DFT results

| Crystal | Symmetry | System | Method | Remark | Volume per atom [Å³ per atom] |
|---|---|---|---|---|---|
| orthorhombic Sr2CuNi2 | Immm | - | r2SCAN meta-GGA | - | 21.0 |
| tetragonal TiIrRhSn | I-4m2 | - | r2SCAN meta-GGA | - | 15.6 |
| half-Heusler TiPtGe | F-43m | at 10 GPa | HSE06 hybrid DFT | - | 16.5 |
| AgRhCo4Al6 | I4/mmm | - | r2SCAN+rVV10 | - | 12.3 |
| hexagonal MgCo5 | P-62m | - | r2SCAN meta-GGA | doubtful: it relaxed to a cell whose proportions differ from the given one's by over 8% | 12.9 |
| cubic MgRhZnGa | F-43m | - | HSE06 hybrid DFT | - | 14.7 |
| rhombohedral Y2In2GaN5 | R-3m | -1.5% equibiaxial strain in (10-10) | CHGNet 0.3.0 (machine-learned potential) | - | 13.0 |
| AgCuScAlS4 | I-4 | - | PET-OMAD-S (machine-learned potential) | - | 20.4 |
| tetragonal ordered Zr2Ge0.5Si0.5 | I422 | - | r2SCAN meta-GGA | - | 19.7 |
| Mg6S5Se | P-3m1 | - | HSE06 hybrid DFT | - | 18.0 |
| trigonal ordered Ga0.875Al0.125S | P3m1 | ε_[11-20] = +1%, uniaxial | BEEF-vdW | - | 23.7 |
| monoclinic Tl2ZrCl4I2 | C2/m | - | DFT (PBEsol) | - | 31.5 |